DFT results

| compound | theory | remark | density of the insulating layer [g/cm^3] | ε_inf (insulator) |
|---|---|---|---|---|
| a-La0.5Ta0.5O1.71N0.19/4H-SiC interface | r²SCAN | a learned potential made the glass | 6.93 | 4.23 |